Q: What does PBE0-D3(BJ) give for the gas-phase reaction GeCl4(SMe2) → GeCl4 + Me2S (remark: a ligand is only loosely held)?
A: The Ge-S distance to the leaving ligand in the reactant is 3.645 Å, the total Wiberg-Mayer bond order to the leaving ligand is 0.03, the Bader charge on the leaving ligand in the reactant is 0.02 e and the electronic dissociation energy to unrelaxed fragments is 22 kJ/mol.